When an F atom (bonded to C; F-C 1.42 Å; one of 3 alike) of intact adsorbed hexafluorobutadiene on clean c-TaN(100) with a distorted structure (coverage = 0.65/nm2) is calculated with r2SCAN+rVV10 (remark: the thin slab distorts; the surface is metastable, as it has a lower form; at best metastable, as a reacted form is lower), the height along the surface normal, measured from the adsorbate-free slab's topmost heavy atom is 1.9 angstrom.